Computed values

crystal  space group  case  method  remark  result
MgAu2F8  C2/m  sheet, 2 layers  HISS+SOC  -  calculated band gap 5.10 eV
wurtzite beryllium oxide  -  point defect Cd(Be), 1 in every 18 substituted  DFT-HSE06  -  lattice constant a 2.744 Å; lattice constant c 4.457 Å; mean distance from the doped site to its 4 nearest neighbours 2.047 Å; change in volume per atom 6.455 %
Ba3NiO4  R-3c  K substituting for Ba, 1 in 12  DFT-PBEsol  -  net spin moment of the cell 9 μB; largest spin moment on one atom 1.356 μB
LaRhSn2  P2_1/m  -  DFT-PBEsol  -  volume 23.0 Å³ per atom
Sr2PtCuAl4  Pm  -  DFT-HSE06  -  calculated band gap 0.00 eV
Hf2Te8TiZr  C2/m  nanosheet, 2-layer  r2SCAN+D3(BJ)  -  density of states within about 0.2 eV of the Fermi level 0.253 states/eV per atom
N3NbTa2  P6_3/mmc  point defect V(Ta)×, cell size N_atoms = 48  TM  -  density of states within about 0.4 eV of the Fermi level 0.307 states/eV per atom
AsCs2Li4Sb  Pmm2  point defect Pb(Li) (next to 1 As, 3 Li and 2 Sb), 1 in every 16 substituted  DFT-HSE06  -  calculated widest gap near the Fermi level 1.222 eV; calculated gap between filled and empty levels 0.000 eV
MoNb3W4  P4mm  (110) slab, 4.5-Å-thick slab  DFT-PBEsol  -  work function 4.56 eV
CaFe2Si2  I4/mmm  (101) slab, 3.6-Å-thick slab  MACE-MPA-0 (machine-learned potential)  -  surface energy 1.68 J/m²
Ir4Co5  I4/mmm  -  DFT-PBEsol  -  lattice constant a 7.750 Å; lattice constant c 3.610 Å; density 16.29 g/cm³; mean distance to the nearest neighbour 2.547 Å; mean distance from Co to its 12 nearest neighbours 2.569 Å
Cu6Pd6Y  C2/m  point defect Cd(Pd) (site 3 of 3), 1 in every 12 substituted  DFT-PBEsol  -  density of states within about 0.4 eV of the Fermi level 0.359 states/eV per atom
Pd2Si  P-62m  Mn substituting for Si (site 1 of 2), 11.1% Mn  PBEsol+DMFT  -  largest lasting moment of a d shell in the paramagnet 4.232 μB; largest instantaneous moment of a d shell 4.295 μB
C2CrMo  P6_3/mmc  point defect Nb(Cr), 1 in every 8 substituted  DFT-r2SCAN  -  density of states within about 0.4 eV of the Fermi level 0.546 states/eV per atom
scheelite-type calcium molybdate  -  point defect Zn(Mo), 1 in every 4 substituted  DFT-PBEsol  doubtful: it relaxed to a cell whose proportions differ from the given one's by over 8%  net spin moment of the cell 4 μB; largest spin moment on one atom 0.650 μB
CsUAuTe3  Cmcm  -  PBEsol+SOC  -  density of states within about 0.4 eV of the Fermi level 0.912 states/eV per atom; largest spin moment on one atom 1.735 μB; largest orbital moment on one atom, in size 2.566 μB